Li2SiSSe2 (space group Cmc21), lattice fixed to that of Li2GeSSe2 by HSE06 hybrid DFT => theoretical smallest direct gap 3.522 eV
wurtzite MgTe (space group P63mc), -3% uniaxial strain along [11-20] by HSE06 hybrid DFT => theoretical smallest direct gap 3.214 eV, energy relative to the unstrained cell 3.712 meV/atom, uniaxial stress, positive in tension -1.181 GPa; vs measured: unstrained MgTe (β, wurtzite, P63mc): band gap 3.49 eV (direct)
NaAlH2 (space group Cmcm) by GW (G0W0 from HSE06) => theoretical smallest direct gap 2.036 eV
InGa2NAs2 (space group Imm2) by r2SCAN+SOC (remark: doubtful: the gap is so narrow that the bands may be crossed or inverted) => theoretical smallest direct gap 0.083 eV
ZnSiPSb (space group Cc) by DFT-LDA => theoretical smallest direct gap 0.806 eV
SnPb3F4Br4 (space group Cm), ε_[010] = -0.8%, uniaxial by HSE06 hybrid DFT => theoretical smallest direct gap 3.327 eV
MgHg2ZnS4 (space group R3m) by r2SCAN meta-GGA => theoretical smallest direct gap 0.967 eV
Sc2InN3 (space group P21/m) by AK13 => theoretical smallest direct gap 1.939 eV
MgPb2Sn2Se5 (space group Imm2) by HSE06 hybrid DFT => theoretical smallest direct gap 0.640 eV
YSc2GaN4 (space group Pmm2) by HSE06 hybrid DFT => theoretical smallest direct gap 3.732 eV
ZrAuIn (space group F-43m), lattice fixed to that of TiAuIn by HSE06 hybrid DFT => theoretical smallest direct gap 0.924 eV
CdZn4SeTe4 (space group R3m) by DFT (PBEsol) => theoretical smallest direct gap 0.375 eV